{"formula": "In3AlAs4", "sg": "Cm", "case": "(010) surface, 8.4 Å film", "xc": "LDA", "surface energy per unit area [J/m2]": 0.68}
{"formula": "Co2Cu2Al(110)", "sg": "No. 44", "case": "film thickness 6.2 Å", "xc": "PET-OMat-S (machine-learned potential)", "surface energy per unit area [J/m2]": 1.54}
{"formula": "In2GaAl2As5(11-20)", "sg": "No. 160", "case": "film thickness 4.1 Å", "xc": "PBEsol", "surface energy per unit area [J/m2]": 0.53}
{"formula": "wulfenite (PbMoO4)", "sg": "I41/a", "case": "(001) surface, 12.3 Å film", "xc": "r2SCAN+rVV10", "surface energy per unit area [J/m2]": 0.47}
{"formula": "NbMoN2(11-20)", "sg": "No. 187", "case": "film thickness 5.9 Å", "xc": "PET-OMat-S (machine-learned potential)", "surface energy per unit area [J/m2]": 1.48}
{"formula": "AuAg(11-20)", "sg": "No. 166", "case": "film thickness 7.3 Å", "xc": "PBE", "surface energy per unit area [J/m2]": 0.90}
{"formula": "LaOBiTe2(110)", "sg": "No. 129", "case": "film thickness 4.2 Å", "xc": "MACE-MPA-0 (machine-learned potential)", "remark": "doubtful: the cells may differ in a second way, such as a distortion that only some of them made, so their differences needn't come from the stated change", "surface energy per unit area [J/m2]": 0.33}
{"formula": "β-TaNO(010)", "case": "film thickness 10.1 Å", "xc": "AM05", "remark": "doubtful: it includes the strain energy of another functional's geometry", "surface energy per unit area [J/m2]": 3.16}